{"formula": "Si(100)-(2×1), with one H on each dimer atom", "case": "reaction Si-H* + Hacac → Si-acac* + H2 (Hacac = acetylacetone (enol)), 1.18 nm² cell", "xc": "optB88-vdW//r2SCAN+rVV10", "remark": "r2SCAN+rVV10 missed its lab check on barriers; a higher saddle may lie on the way", "barrier height measured from the adsorbed state [eV]": 1.29, "E_TS relative to the separated reactants [eV]": 0.77}
{"formula": "β-Si3N4(0001) with 6.0 NH2 and 6.0 NH per nm²", "case": "etch step (*N)2(*NH)SiF + NH3(g) → (*N)2SiF(NH2)···*NH2 (NH3 adding across the Si-N back bond (to *NH)), 1.50 nm² cell", "xc": "HSE06-D3(BJ)//r2SCAN+rVV10 with a CCSD(T) cluster correction", "remark": "r2SCAN+rVV10 missed its lab check on barriers; a higher saddle may lie on the way", "barrier height ΔE‡ above the adsorbed pre-reaction complex [eV]": 2.49, "TS energy relative to isolated reactants [eV]": 2.17, "reverse barrier [eV]": 0.78}